| formula | system | theory | remark | harmonic vibrational frequency (intensity-weighted average) [cm-1] |
|---|---|---|---|---|
| Q³ α-cristobalite SiO<sub>2</sub>(101) surface (4.9 SiOH nm⁻²) | band of the symmetric N-C stretch of CH3 bonded to N (2 modes per cell) at the reacting site after the step O-H* + HfCp(NMe2)3 → O-Hf(C5H5)(NMe2)2* + HNMe2, 1.6 nm² cell | GGA-PBEsol | such values missed their lab check in r2SCAN+rVV10; the product may have lower forms | 938 |